Compound  Symmetry  Case  Theory  Remark  Result
orthorhombic La2Pd4InAl3  #21  neutral In on the La site, supercell of 30 atoms  HSEsol  -  near-Fermi-level density of states (DOS, window half-width ≈ 0.4 eV) 0.469 states/eV per atom
WIr2Ga  P4/mmm  (110) surface, 4.0 Å film  PBEsol  -  work function φ 4.93 eV
rhombohedral PtPd3Ga4  #146  -  WC  -  near-Fermi-level density of states (DOS, window half-width ≈ 0.4 eV) 0.264 states/eV per atom
Na2MnSnO4  P2/m  -  r2SCAN  -  near-Fermi-level density of states (DOS, window half-width ≈ 0.4 eV) 0.076 states/eV per atom; DOS spin polarization near E_F 95.80 %; largest on-site spin moment 4.385 μB
tetragonal CaAuCuGe2  #119  (100)-oriented surface, 6.3 Å thick  LDA  -  near-Fermi-level density of states (DOS, window half-width ≈ 0.2 eV) 0.404 states/eV per atom
orthorhombic Ti5NbRu6  #71  neutral Ti-site vacancy (site 2 of 3), supercell of 24 atoms  HSE06  -  near-Fermi-level density of states (DOS, window half-width ≈ 0.4 eV) 0.211 states/eV per atom
MgSc2Zn  P4mm  neutral N interstitial, 32-atom cell  PBEsol  -  near-Fermi-level density of states (DOS, window half-width ≈ 0.4 eV) 0.926 states/eV per atom
Cd6S5Se  P-4m2  Zn substituting for Cd (site 1 of 3), 1 in 12  PBEsol  -  computed widest band gap in the vicinity of the Fermi level 0.893 eV; computed HOMO-LUMO gap 0.893 eV
tetragonal BeOsSi  #107  -  PBEsol  -  C13 121.6 GPa; C33 575.9 GPa; C44 220.7 GPa; Poisson's ratio (Voigt–Reuss–Hill average) 0.187; longitudinal acoustic velocity (polycrystalline average) 6.841 km/s; transverse acoustic velocity v_T in polycrystalline form 4.246 km/s
monoclinic ZnGePAs  #9  (010)-oriented surface, 7.8 Å thick  PBEsol  -  electron affinity 4.62 eV
Ir5CoAl4  P4/mmm  (110) surface, 6.3 Å film  HSE06  doubtful: it includes the strain energy of another functional's geometry  surface formation energy 2.51 J m⁻²
trigonal Ta2CrSe4Te2  #156  In atom occupying a Ta lattice site (site 1 of 2), 1/8 substitution  r²SCAN+rVV10  -  largest on-site spin moment 2.930 μB